At the DFT (r2SCAN) level, Ta4Zr3 (I4/mmm, tetragonal) shows a nearest-neighbour Ta–Ta distance of 2.78 Å and a Zr–Ta nearest-neighbor distance of 3.02 Å.
At the DFT (r2SCAN) level, CSbV2 (P63/mmc, hexagonal) shows a mean Bader effective charge Q_B of V of 1.25 e, a mean Bader effective charge Q_B of C of -1.85 e and a mean Bader effective charge Q_B of Sb of -0.66 e.
According to DFT (r2SCAN), CaPtF6 (P-31c) has an average volume of calcium atoms by Bader partitioning of 12.1 Å³, an average volume of platinum atoms by Bader partitioning of 12.1 Å³ and an average volume of fluorine atoms by Bader partitioning of 15.2 Å³.
At the r2SCAN + spin-orbit coupling level, AuCdCsSe2 (Cmme, orthorhombic) shows a r2SCAN band gap with spin-orbit coupling of 2.25 eV.
At the r2SCAN + spin-orbit coupling level, FeLiNbSn (F-43m, cubic) shows a magnitude of the valence-band spin splitting of 0.00 meV, a conduction band spin-splitting energy of 0.00 meV and a conduction-band spin-splitting constant α of 0.05 eV Å.
At the DFT (r2SCAN) level, Ca4Pd (I41/amd) shows a mean Bader effective charge Q_B of Ca of 0.95 e and a mean Bader effective charge Q_B of Pd of -3.16 e.
At the r2SCAN+U level, Co4Cu3O12Zr (Im-3, cubic) (remark: metallic, and in good metals electrons carry most of the heat) shows a B/G of 2.00, a longitudinal wave velocity of 7.88 km s⁻¹, a speed of sound (transverse waves) of 4.32 km s⁻¹, an average speed of sound of 4.81 km s⁻¹, a Debye temperature θ_D of 693 K and a minimum phonon thermal conductivity of 2.1 W/m-K.
At the DFT (r2SCAN) level, FeLaSrY2 (P4/mmm, tetragonal) shows a Fermi-level density of states of 0.81 per eV per atom.
At the r2SCAN+rVV10 level, P8Sr5 (C2/m, monoclinic) shows a m_e* (DOS) of 2.1 m_0, a conduction-band effective DOS at 300 K of 7.5e+19 cm^-3, a gap to the next-higher conduction band of 0.22 eV, a hole effective mass m_p* of 0.76 m_0, a hole density-of-states effective mass of 1.4 m_0 and an effective valence band density of states (300 K) of 4e+19 cm^-3.
At the r2SCAN+U shifted to the HSE06 gap level, AlVMoO6 (P42nm) shows a calculated absorption onset relative to the band gap of 0.07 eV, a threshold energy for direct absorption of 10 per micrometer of 2.95 eV, a direct absorption coefficient at 589 nm of 2.7 per μm and a theoretical maximum power conversion efficiency of a 0.5 μm thick solar cell from direct absorption of 24.0 %.
At the r2SCAN+rVV10 level, AsLa6Se3Sn2 (C2/m, monoclinic) shows an unscreened Drude plasma energy of 2.55 eV, a lowest principal unscreened plasma frequency of 2.40 eV, a lowest bulk plasmon energy of 11.87 eV, a solar-weighted absorptance of an optically thick sample of 64 %, a luminous transmittance T_lum for a 10 nm thin film of 47 % and a bandwidth of hyperbolic dispersion of 0.00 eV.
According to r2SCAN+rVV10 shifted to the HSE06 gap, SnTe2S6 (C2/m) has a long-wavelength index of refraction of 3.49, an electronic dielectric constant of 12.2, a n at 589 nm of 4.36, a long-wavelength birefringence of 0.500, a birefringence Δn at 589 nm of 1.159 and a threshold energy for direct absorption of 1 per micrometer of 1.50 eV.